Simulation summary

crystal  system  method  remark  result
one Ca atom on free-standing monolayer 1H-MoTe2 with one Mo vacancy  where it lands  r2SCAN+rVV10  this method missed its lab check  perpendicular distance from the mid-plane of the sheet 3.59 Å
one Sr atom on free-standing monolayer 1H-MoS2 with two neighbouring empty S columns  at the transition state for passing through  r2SCAN+rVV10  -  perpendicular distance from the mid-plane of the sheet 0.00 Å; Bader effective charge of Sr, positive for electron loss 1.23 e; Sr magnetic moment (Hirshfeld) 0.10 Bohr magnetons; N↑ − N↓ 2 Bohr magnetons; closest Sr–Mo distance 2.42 Å; closest Sr–S distance 2.94 Å
one Sc atom on free-standing graphene with a 555-777 divacancy  at the relaxed adatom position  r2SCAN+rVV10  this method missed its lab check  perpendicular distance from the mid-plane of the sheet 1.56 Å
one N atom on free-standing monolayer h-BN with a four-atom hole (one N and its three neighbours) whose 6 rim atoms are replaced by O  at the transition state for permeation  r2SCAN+rVV10  changing places with one of the sheet's atoms may be far easier  perpendicular distance to the sheet mid-plane 0.01 Å; Bader net charge Q_N -0.04 e; PAW-sphere magnetic moment of N 2.06 Bohr magnetons; closest N···O contact distance between guest and sheet 2.57 Å; closest N···B contact distance between guest and sheet 2.93 Å; greatest distance by which a membrane atom is displaced 0.03 Å
one Cr atom on free-standing pristine graphene, at 2% biaxial tension  where it lands  r2SCAN+rVV10  this method missed its lab check  perpendicular distance from the mid-plane of the sheet 2.30 Å
one Cd atom on free-standing monolayer 1T-SnS2 with two S vacancies, one in each face and as close as they can be  at the transition state for passing through  r2SCAN+rVV10  -  perpendicular distance from the mid-plane of the sheet 0.21 Å; Bader effective charge of Cd, positive for electron loss 0.52 e; Cd magnetic moment (Hirshfeld) 0.00 Bohr magnetons; N↑ − N↓ 0.0 Bohr magnetons; closest Cd–S distance 2.51 Å; closest Cd–Sn distance 2.67 Å
single Cd atom on freestanding 1H-MoTe2 monolayer with an Te divacancy formed by removing the top and bottom Te atoms of one column  at the relaxed adatom position  r2SCAN+rVV10  this method missed its lab check  perpendicular distance from the mid-plane of the sheet 2.54 Å
one N atom on free-standing graphene with a Stone-Wales defect  at its deepest site  r2SCAN+rVV10  bonds of the sheet break open; new bonds form within the sheet  perpendicular distance to the sheet mid-plane 0.18 Å; Bader net charge Q_N -1.28 e; PAW-sphere magnetic moment of N 0.03 Bohr magnetons; closest N···C contact distance between guest and sheet 1.39 Å; greatest distance by which a membrane atom is displaced 2.25 Å; total m_spin 1 Bohr magnetons
one C atom on free-standing graphene with a four-atom hole (one C and its three neighbours)  where it lands  r2SCAN+rVV10  bonds of the sheet break open  perpendicular distance to the sheet mid-plane 0.01 Å; Bader net charge Q_C -0.33 e; PAW-sphere magnetic moment of C 0.52 Bohr magnetons; shortest distance from the guest C to the sheet's C 1.36 Å; greatest distance by which a membrane atom is displaced 0.36 Å; total m_spin 1 Bohr magnetons
single boron atom on a pristine suspended single-layer 1H-WS2 membrane  atom at the site where it lands  r2SCAN+rVV10  bonds of the sheet break open  perpendicular distance to the sheet mid-plane 1.62 Å; Bader net charge Q_B 1.10 e; PAW-sphere magnetic moment of B 0.02 Bohr magnetons; closest B···S contact distance between guest and sheet 1.84 Å; closest B···W contact distance between guest and sheet 2.10 Å; greatest distance by which a membrane atom is displaced 0.50 Å
isolated V atom on substrate-free 1H-MoSe2 single layer with two side-by-side through-thickness Se divacancies  at the relaxed adatom position  r2SCAN+rVV10  this method missed its lab check  perpendicular distance from the mid-plane of the sheet 1.56 Å
isolated Ti atom on a suspended pristine 1T-TiS2 monolayer  at the saddle point for penetration through the sheet  r2SCAN+rVV10  -  perpendicular distance from the mid-plane of the sheet 0.75 Å; structural deformation energy of the sheet 5.06 eV
one Si atom on free-standing monolayer 1H-MoS2 with two S vacancies, one in each face and as close as they can be  at the transition state for passing through  r2SCAN+rVV10  bonds of the sheet break open  perpendicular distance to the sheet mid-plane 0.02 Å; Bader net charge Q_Si 0.52 e; PAW-sphere magnetic moment of Si 0.02 Bohr magnetons; closest Si···Mo contact distance between guest and sheet 2.25 Å; greatest distance by which a membrane atom is displaced 0.61 Å; energy penalty for distortion of the host sheet 3.84 eV
one Li atom on free-standing pristine monolayer 1H-WSe2, at 2% biaxial tension  at the saddle point for penetration through the sheet  r2SCAN+rVV10  -  perpendicular distance from the mid-plane of the sheet 0.37 Å; Bader effective charge of Li, positive for electron loss 0.80 e; Li magnetic moment (Hirshfeld) 0.03 Bohr magnetons; N↑ − N↓ 1 Bohr magnetons; closest Li–W distance 2.31 Å; closest Li–Se distance 2.31 Å
one He atom on free-standing monolayer h-BN with a 13-atom hole (the three rings about one B) whose 9 rim atoms each carry one H  at the equilibrium physisorption geometry  r2SCAN+rVV10  -  perpendicular distance to the sheet mid-plane 0.25 Å; in-plane offset d∥ relative to the defect center 0.02 Å; Bader net charge Q_He 0.00 e; closest He···H contact distance between guest and sheet 2.93 Å; greatest distance by which a membrane atom is displaced 0.04 Å; total m_spin 0.00 Bohr magnetons
individual Hf atom on a free-standing 1H-WSe2 membrane with a hole of one W atom and the six Se atoms bonded to it  at the saddle point for penetration through the sheet  r2SCAN+rVV10  -  perpendicular distance from the mid-plane of the sheet 0.22 Å; Bader effective charge of Hf, positive for electron loss 1.35 e; Hf magnetic moment (Hirshfeld) 0.20 Bohr magnetons; N↑ − N↓ 2 Bohr magnetons; closest Hf–W distance 3.07 Å; structural deformation energy of the sheet 0.90 eV